AlPd4Mg3 (I4/mmm), neutral antisite palladium on the magnesium sublattice (14-fold site), supercell of 32 atoms
functional: r2SCAN meta-GGA
maximum host-atom displacement: 0.060 Å